Calculated properties

Formula & Case & Method & Remark & Result \\
\hline
interstitial H near the interface of HfO2/SiO2 on Si(110) & 3.4 Å into Si from interface 1, upper Si(110)/SiO2 interface, 2 Si bonds at q = +1, 1 Si bonds at q = -1 & HSE & one site in one model; this method missed its lab check & isotropic part of the 29Si hyperfine tensor at the atom with the largest spin, charge state 0 -82.8 MHz \\
near-interface O vacancy in Si4O5N2/Si(001) & 4.8 Å from interface 2 in a-Si4O5N2, coordinated by 2 Si & HSE & one site in one model; the carrier is trapped on other atoms nearby; its rebonding leaves an atom further out short of a bond; this method missed its lab check & isotropic part of the 29Si hyperfine tensor at the atom with the largest spin, charge state +1 -357.8 MHz \\